When C$_{20}$H$_{11}$F$_2$NO$_2$ [#2] is calculated with HSE06, the calculated smallest direct band-gap energy E$_g$,dir is 2.78 eV and the calculated band gap with SOC is 2.78 eV. We ran HSE06 on Ba$_4$AlSbO$_8$ [#65] and found that its calculated smallest direct band-gap energy E$_g$,dir is 4.49 eV, its calculated band gap with SOC is 4.43 eV and its calculated minimum direct band gap with spin-orbit coupling is 4.49 eV. We ran HSE06 on Rb$_3$Bi$_3$ZrS$_8$ [#166] and found that its calculated smallest direct band-gap energy E$_g$,dir is 2.77 eV, its calculated band gap with SOC is 1.86 eV and its calculated minimum direct band gap with spin-orbit coupling is 2.23 eV. When HfS$_2$I$_2$ [#12] is calculated with HSE06, the calculated smallest direct band-gap energy E$_g$,dir is 2.43 eV, the calculated band gap with SOC is 2.18 eV and the calculated minimum direct band gap with spin-orbit coupling is 2.28 eV. We ran HSE06 on LaRuF$_6$ [#225] and found that its calculated smallest direct band-gap energy E$_g$,dir is 2.68 eV. We ran r2SCAN+rVV10 on C$_6$H$_{15}$BaO$_{13}$P$_3$ [#2] and found that its calculated smallest direct band-gap energy E$_g$,dir is 4.02 eV. When KTaI$_3$Cl$_3$ [#160] is calculated with HSE06, the calculated smallest direct band-gap energy E$_g$,dir is 1.95 eV, the calculated band gap with SOC is 1.61 eV and the calculated minimum direct band gap with spin-orbit coupling is 1.61 eV. When K$_4$Mn$_3$F$_{12}$ [#141] is calculated with HSE06, the calculated smallest direct band-gap energy E$_g$,dir is 3.01 eV. When C4H8ClN5 [P-1] is calculated with HSE06, the calculated smallest direct band-gap energy E$_g$,dir is 4.84 eV and the calculated band gap with SOC is 4.81 eV. When CsNaWF6 [P-31c] is calculated with HSE06, the calculated smallest direct band-gap energy E$_g$,dir is 2.08 eV. When EuOsO$_4$ [#2] is calculated with HSE06, the calculated smallest direct band-gap energy E$_g$,dir is 1.41 eV. When NaTlCO3 [C2/m] is calculated with HSE06, the calculated smallest direct band-gap energy E$_g$,dir is 3.50 eV, the calculated band gap with SOC is 2.71 eV and the calculated minimum direct band gap with spin-orbit coupling is 3.30 eV. We ran HSE06 on BaAg$_2$F$_8$ [#82] and found that its calculated smallest direct band-gap energy E$_g$,dir is 3.97 eV and its calculated band gap with SOC is 3.90 eV. When KSb(SO$_4$)$_2$ [#14] is calculated with HSE06, the calculated smallest direct band-gap energy E$_g$,dir is 6.06 eV, the calculated band gap with SOC is 5.93 eV and the calculated minimum direct band gap with spin-orbit coupling is 5.99 eV. We ran HSE06 on Na$_4$BeCl$_6$ [#9] and found that its calculated smallest direct band-gap energy E$_g$,dir is 6.53 eV and its calculated band gap with SOC is 6.52 eV. We ran HSE06 on C$_8$H$_6$Cd$_2$I$_4$N$_4$ [#14] and found that its calculated smallest direct band-gap energy E$_g$,dir is 2.37 eV, its calculated band gap with SOC is 2.15 eV and its calculated minimum direct band gap with spin-orbit coupling is 2.17 eV. We ran HSE06 on Li4MnIrO6 [C2] and found that its calculated smallest direct band-gap energy E$_g$,dir is 1.61 eV. When Sr3Mo2N6 [Imm2] is calculated with HSE06, the calculated smallest direct band-gap energy E$_g$,dir is 2.29 eV and the calculated band gap with SOC is 2.00 eV. We ran HSE06 on C$_{18}$H$_{36}$La$_2$O$_{18}$S$_6$ [#2] and found that its calculated smallest direct band-gap energy E$_g$,dir is 5.14 eV and its calculated band gap with SOC is 5.14 eV. When C$_{24}$H$_{36}$N$_{10}$Ni [#2] is calculated with HSE06, the calculated smallest direct band-gap energy E$_g$,dir is 3.77 eV and the calculated band gap with SOC is 3.68 eV. When LaNpO$_2$Cl$_2$ [#99] is calculated with HSE06, the calculated smallest direct band-gap energy E$_g$,dir is 2.89 eV. We ran r2SCAN+rVV10 on C$_{20}$H$_{24}$Cl$_2$N$_8$Ru [#79] and found that its calculated smallest direct band-gap energy E$_g$,dir is 1.93 eV. When C$_2$H$_{10}$MgN$_8$O$_4$ [#14] is calculated with HSE06, the calculated smallest direct band-gap energy E$_g$,dir is 6.71 eV and the calculated band gap with SOC is 6.70 eV. When Ca$_4$OCl$_6$ [#186] is calculated with HSE06, the calculated smallest direct band-gap energy E$_g$,dir is 6.83 eV and the calculated band gap with SOC is 6.78 eV. When Fr$_2$KTmCl$_6$ [#225] is calculated with HSE06 (remark: 4f levels left out), the calculated smallest direct band-gap energy E$_g$,dir is 6.43 eV, the calculated band gap with SOC is 6.40 eV and the calculated minimum direct band gap with spin-orbit coupling is 6.40 eV. When C16H11NO [P-1] is calculated with HSE06, the calculated smallest direct band-gap energy E$_g$,dir is 2.90 eV and the calculated band gap with SOC is 2.87 eV. We ran HSE06 on YCuF$_6$ [#148] and found that its calculated smallest direct band-gap energy E$_g$,dir is 4.35 eV. We ran HSE06 on Np$_2$O$_2$Te [#139] and found that its calculated smallest direct band-gap energy E$_g$,dir is 2.26 eV. We ran r2SCAN+U+rVV10 on CsCo$_2$PdCl$_8$ [#148] and found that its calculated smallest direct band-gap energy E$_g$,dir is 0.57 eV. We ran HSE06 on KHg$_2$RuBr$_8$ [#2] and found that its calculated smallest direct band-gap energy E$_g$,dir is 1.86 eV. We ran r2SCAN+rVV10 on C$_6$H$_8$Cl$_2$N$_2$Pd [#13] and found that its calculated smallest direct band-gap energy E$_g$,dir is 1.63 eV. We ran GW (G0W0 from r2SCAN) on Ga3VO7 [R3m] and found that its calculated smallest direct band-gap energy E$_g$,dir is 5.82 eV, its renormalisation factor Z at the valence-band maximum is 0.76, its QP weight at the CBM is 0.74, its calculated band gap with SOC is 5.82 eV and its calculated minimum direct band gap with spin-orbit coupling is 5.82 eV.